Calculated properties

We ran HISS on an N vacancy with added H and F near the interface of Al2O3 on GaN(0001) (at a depth of 1.5 Å in GaN, measured from interface 1 between its Ga face (0001) and Al2O3) (remark: one site in one model; the defect moves or rebonds away from this site; includes a wider rearrangement of the stack; its depth differs with its charge; not checked against measurements) and found that its passivation reaction energy (negative if exothermic) exchanging atoms with H2 molecules and F2 molecules (Fermi level at mid-gap of GaN) is -3.49 eV and its passivation reaction energy (negative if exothermic) from HF (Fermi level at mid-gap of GaN) is -0.45 eV.